Calculated properties

B2NP [P3m1], +3% uniaxial strain along [0001], other dimensions held | GGA-PBEsol | strain-induced change in total energy 15.10 meV per atom | uniaxial stress σ (positive in tension) 17.91 GPa
cubic strontium titanium trioxide, +1.6% (001) biaxial strain | rigid-ion Morse (force field) | strain-induced change in total energy 4.702 meV per atom | mean in-plane stress σ_∥ (positive = tensile) 3.801 GPa
orthorhombic SiGe [Pmma], [001] axis strained uniaxially by -0.8% | GFN1-xTB (tight binding) | strain-induced change in total energy 0.348 meV per atom | uniaxial stress σ (positive in tension) -0.597 GPa
cubic NaBaHfBiO6 [F-43m], [110] axis strained uniaxially by -1.5% | CHGNet 0.3.0 (machine-learned potential) | strain-induced change in total energy -0.426 meV per atom | uniaxial stress σ (positive in tension) -1.844 GPa